Computed values

Crystal, Symmetry, Theory, Enthalpy of formation [eV per atom]
KMgBi, P4/nmm, r2SCAN+rVV10, -0.62
orthorhombic Ti2ZnIn2, Cmmm, DFT (r2SCAN), -0.18